Computed values

MgCd2Se3 in P3m1, Cl substituting for Se (site 2 of 6), 1 in 18
functional: DFT-PBE
remark: doubtful
theoretical max. energy gap near E_F: 0.866 eV